formula & symmetry & case & theory & result \\
\hline
RbCdInBi₂ & P2/m, monoclinic & - & r²SCAN with spin-orbit coupling & inversion energy by r2SCAN (negative if inverted) -0.51 eV \\
tetragonal dimanganese boride & - & (1 1 1) surface & r2SCAN meta-GGA & work function 4.4 eV \\
LaZr₃N₅ & Pnma, orthorhombic & - & r2SCAN meta-GGA & density 6.54 g/cm³; energy above competing phases 176 meV/atom; cohesive energy 6.62 eV/atom \\
TiTcO4 & P21/c & - & HSE06 hybrid DFT & mean altermagnetic splitting in HSE06 0.054 eV \\
Cu₂MoO₆ & P1̄, triclinic & - & r2SCAN meta-GGA & calculated least direct gap 0.99 eV \\
Cu₂O(SeO₄) & P4₁2₁2, tetragonal & - & HSE06 hybrid DFT & mean altermagnetic splitting in HSE06 0.068 eV \\
GeNbO & P4̄2₁m, tetragonal & - & r2SCAN meta-GGA & energy above competing phases 104 meV/atom; cohesive energy 5.84 eV/atom; states at Fermi level 0.24 per eV per atom \\
KFe2(HSeO3)(SeO3)3 & P2 & - & r²SCAN+U & volume 14 Å³ per atom \\